Computed values

N4 Zr3 (space group C2/m, monoclinic)
functional: DFT (PBEsol)
highest zone-centre vibration of the computed cell: 726.4 cm⁻¹

Al2 Bi1 La1 O6 (space group I4mm, tetragonal)
functional: r²SCAN+D3(BJ)-ATM
highest zone-centre vibration of the computed cell: 788.1 cm⁻¹